| Compound | Symmetry | Case | Functional | Difference in reflectivity between polarization directions at a wavelength of 532 nm [points] |
|---|---|---|---|---|
| CaN4 | Pnma | wavelength: 532, thickness: 10 | DFT-PBEsol | 11 |
| Hf4CN3 | Cmmm | - | DFT (r2SCAN) | 4 |
| Hf2Zr2CN3 | R-3m | - | DFT (r2SCAN) | 5 |